Computed values

- orthorhombic Co$_2$TeO$_3$F$_2$ (Pnma, No. 62), (001) slab, outermost layer Te, subsurface 2 O (out of O$_2$F$_2$), 2 F (out of O$_2$F$_2$), O and 2 Co, from the bulk band edges: r2SCAN+U ionization energy 6.1 eV
- hafnon (hafnium(IV) silicate), molybdenum-on-silicon substitution (MoSi): HSE charge-state transition level (+2/+1) referenced to the VBM 2.80 eV, charge-state transition level (+2/+1) under the CBM 4.44 eV, charge-state transition level (+1/0) referenced to the VBM 3.64 eV, charge-state transition level (+1/0) under the CBM 3.59 eV, charge-state transition level (0/-1) referenced to the VBM 5.07 eV, charge-state transition level (0/-1) under the CBM 2.17 eV